Calculated properties

formula  case  functional  R(Cl-H) in the transition-state geometry, new bond [Å]  TS bond length of the Si–Cl bond that is cleaved [Å]  TS bond length of the Si–H bond that is cleaved [Å]  lower bound on the imaginary vibrational wavenumber of the transition state [cm-1]
H/Si(110) surface, H-covered everywhere but the reaction site  reaction SiH2Cl* → SiH* + HCl(g) (elimination from an adsorbed fragment; the group's Cl leaves with one of its own H atoms) at two bonded surface atoms (Ge-SiH2Cl and Ge-H), 1.25 nm² cell  r2SCAN+rVV10  1.51  2.86  1.72  309